Calculations on an atomically thin sheet of H₂CoO₂ (moments aligned in the same direction) with mBEEF yield a net magnetic moment of 0.60 μB per atom.
With DFT (r2SCAN), we obtain for Hf₄MnCu in P4/mmm, #123 (under uniaxial strain of +0.5% in the [100] direction) a net magnetic moment of 0.38 μB per atom.
With PBEsol+SOC, we obtain for NpSi₂ (neptunium disilicide) in C2/c, #15 ((010)-plane biaxial strain: +3%) a net magnetic moment of 0.00 μB per atom.
With DFT (PBEsol), we obtain for HfFePd₆ in P4/mmm, #123 a net magnetic moment of 0.55 μB per atom.
Calculations on ScTiAg₄ in P4/mmm, #123 with PBEsol+SOC yield a net magnetic moment of 0.09 μB per atom.
Calculations on IrMn in P4/mmm, #123 ((001)-plane biaxial strain: +1.5%) with BEEF-vdW yield a net magnetic moment of 0.00 μB per atom.
Calculations on VSn₂SSe₅ in P3m1, #156 with SCAN+rVV10 yield a net magnetic moment of 0.11 μB per atom.
With MVS, we obtain for FeCo₂Ga₃ in P4/mmm, #123 (remark: doubtful: the cells may be in different spin or electronic states, so their differences needn't come from the stated change) a net magnetic moment of 0.54 μB per atom.
With DFT (r2SCAN), we obtain for TiFeNi₂ in I4/mmm, #139 (constrained to the TiFePt₂ lattice) (remark: doubtful) a net magnetic moment of 0.69 μB per atom.
With DFT (PBEsol), we obtain for Mn₃AlTe₆ in Pm, #6 (at p = 1.5 GPa) a net magnetic moment of 0.95 μB per atom.
Calculations on TiNiCo₆ in I4/mmm, #139 with N12 yield a net magnetic moment of 0.91 μB per atom.
With rVV10, we obtain for MnPt2Al in Cmmm (+2% biaxial strain in the (010) plane) (remark: not the ground state) a net magnetic moment of 1.07 μB per atom.